Calculated properties

Formula  Symmetry  Functional  Remark  Result
MoVFeAl  P4mm  SevenNet-0 (machine-learned potential)  -  second-order elastic constant C44 11.72 GPa; ν (Hill average) 0.423; longitudinal sound speed in the polycrystalline material 5.135 km s⁻¹; aggregate shear-wave velocity VS 1.873 km s⁻¹; elastic Debye temperature θD 264.1 K
InAsS₄  No. 82  PET-OMAD-S+D3(BJ) (machine-learned potential)  doubtful: it relaxed to a cell whose proportions differ from the given one's by over 8%  second-order elastic constant C44 24.77 GPa; ν (Hill average) 0.253; longitudinal sound speed in the polycrystalline material 3.452 km s⁻¹; aggregate shear-wave velocity VS 1.985 km s⁻¹; elastic Debye temperature θD 230.4 K
Hg2Be3S3Te2  R3m  MACE-MPA-0 (machine-learned potential)  -  second-order elastic constant C44 17.56 GPa; ν (Hill average) 0.346; longitudinal sound speed in the polycrystalline material 3.514 km s⁻¹; aggregate shear-wave velocity VS 1.703 km s⁻¹; elastic Debye temperature θD 203.3 K
Pd₃Si  No. 221  HSE06 hybrid DFT  -  second-order elastic constant C44 84.72 GPa; ν (Hill average) 0.339; longitudinal sound speed in the polycrystalline material 5.302 km s⁻¹; aggregate shear-wave velocity VS 2.615 km s⁻¹; elastic Debye temperature θD 361.8 K
B₆P₂AsSb₃  No. 156  PET-OMat-S (machine-learned potential)  -  second-order elastic constant C44 88.14 GPa; ν (Hill average) 0.179; Vickers hardness predicted by an empirical model 14.53 GPa; longitudinal sound speed in the polycrystalline material 6.952 km s⁻¹; aggregate shear-wave velocity VS 4.348 km s⁻¹; elastic Debye temperature θD 572.9 K
TbRu₂B₂  No. 139  MACE-MPA-0 (machine-learned potential)  -  second-order elastic constant C44 23.33 GPa; ν (Hill average) 0.245; longitudinal sound speed in the polycrystalline material 4.233 km s⁻¹; aggregate shear-wave velocity VS 2.461 km s⁻¹; elastic Debye temperature θD 328.5 K
NbMo₃  No. 225  HSE06 hybrid DFT  -  second-order elastic constant C44 88.08 GPa; ν (Hill average) 0.310; longitudinal sound speed in the polycrystalline material 6.474 km s⁻¹; aggregate shear-wave velocity VS 3.395 km s⁻¹; elastic Debye temperature θD 449.9 K
TaNbCu3Al3  P4mm  PET-OMAD-S (machine-learned potential)  -  second-order elastic constant C44 70.46 GPa; ν (Hill average) 0.299; longitudinal sound speed in the polycrystalline material 5.327 km s⁻¹; aggregate shear-wave velocity VS 2.854 km s⁻¹; elastic Debye temperature θD 389.4 K
Zr₂Pt₂GaBi  No. 122  PET-OMat-S (machine-learned potential)  -  second-order elastic constant C44 60.23 GPa; ν (Hill average) 0.302; longitudinal sound speed in the polycrystalline material 4.258 km s⁻¹; aggregate shear-wave velocity VS 2.266 km s⁻¹; elastic Debye temperature θD 270.3 K
YPt₂Zn  No. 139  PET-OMAD-S (machine-learned potential)  -  second-order elastic constant C44 49.79 GPa; ν (Hill average) 0.380
MoSiSb  No. 129  PET-MAD-S 1.6 (machine-learned potential)  -  second-order elastic constant C44 78.88 GPa; ν (Hill average) 0.291
TiAg₂Al  No. 225  HSE06 hybrid DFT  -  second-order elastic constant C44 78.20 GPa; ν (Hill average) 0.380
Lu₄SnC₂Bi  No. 187  PET-OMat-S (machine-learned potential)  -  second-order elastic constant C44 46.62 GPa; ν (Hill average) 0.230; longitudinal sound speed in the polycrystalline material 3.882 km s⁻¹; aggregate shear-wave velocity VS 2.300 km s⁻¹; elastic Debye temperature θD 274.4 K
Cd5SSe4  R3m  PET-OMAD-S (machine-learned potential)  -  second-order elastic constant C44 12.69 GPa; ν (Hill average) 0.371; longitudinal sound speed in the polycrystalline material 3.624 km s⁻¹; aggregate shear-wave velocity VS 1.640 km s⁻¹; elastic Debye temperature θD 182.5 K
LaLiSTe  R-3m  PET-OMat-S (machine-learned potential)  -  second-order elastic constant C44 20.89 GPa; ν (Hill average) 0.306; longitudinal sound speed in the polycrystalline material 3.761 km s⁻¹; aggregate shear-wave velocity VS 1.989 km s⁻¹; elastic Debye temperature θD 218.4 K
Zr₅NbN₆  No. 187  SevenNet-l3i5 (machine-learned potential)  -  second-order elastic constant C44 119.1 GPa; ν (Hill average) 0.280; longitudinal sound speed in the polycrystalline material 7.588 km s⁻¹; aggregate shear-wave velocity VS 4.195 km s⁻¹; elastic Debye temperature θD 607.0 K
PbMoF₆  No. 148  SevenNet-0 (machine-learned potential)  -  second-order elastic constant C44 16.45 GPa; ν (Hill average) 0.119; longitudinal sound speed in the polycrystalline material 2.086 km s⁻¹; aggregate shear-wave velocity VS 1.371 km s⁻¹; elastic Debye temperature θD 166.7 K
MgGa₃  No. 221  r2SCAN meta-GGA  -  second-order elastic constant C44 13.04 GPa; ν (Hill average) 0.391; longitudinal sound speed in the polycrystalline material 3.791 km s⁻¹; aggregate shear-wave velocity VS 1.607 km s⁻¹; elastic Debye temperature θD 207.7 K
MgCu₂SnTe₄  No. 121  PET-OMAD-S (machine-learned potential)  -  second-order elastic constant C44 20.96 GPa; ν (Hill average) 0.345; longitudinal sound speed in the polycrystalline material 3.501 km s⁻¹; aggregate shear-wave velocity VS 1.702 km s⁻¹; elastic Debye temperature θD 184.4 K
ordered CdGe₀.₅Si₀.₅As₂  No. 82  PET-OMAD-S (machine-learned potential)  -  second-order elastic constant C44 37.29 GPa; ν (Hill average) 0.298; longitudinal sound speed in the polycrystalline material 4.325 km s⁻¹; aggregate shear-wave velocity VS 2.320 km s⁻¹; elastic Debye temperature θD 266.0 K
ScZrRuCu  No. 99  MACE-MPA-0 (machine-learned potential)  -  second-order elastic constant C44 43.95 GPa; ν (Hill average) 0.317; longitudinal sound speed in the polycrystalline material 4.981 km s⁻¹; aggregate shear-wave velocity VS 2.576 km s⁻¹; elastic Debye temperature θD 332.0 K
In4GaN5  I-4  DFT (PBEsol)  -  second-order elastic constant C44 90.07 GPa; ν (Hill average) 0.316; Vickers hardness predicted by an empirical model 9.118 GPa; longitudinal sound speed in the polycrystalline material 5.739 km s⁻¹; aggregate shear-wave velocity VS 2.974 km s⁻¹; elastic Debye temperature θD 405.8 K
Ag₂ZnCl₄  No. 82  PET-OMAD-S (machine-learned potential)  -  second-order elastic constant C44 5.49 GPa; ν (Hill average) 0.325; longitudinal sound speed in the polycrystalline material 2.242 km s⁻¹; aggregate shear-wave velocity VS 1.143 km s⁻¹; elastic Debye temperature θD 130.5 K
CaAuAs  No. 186  DFT-LDA  -  second-order elastic constant C44 34.14 GPa; ν (Hill average) 0.281; longitudinal sound speed in the polycrystalline material 3.789 km s⁻¹; aggregate shear-wave velocity VS 2.093 km s⁻¹; elastic Debye temperature θD 252.1 K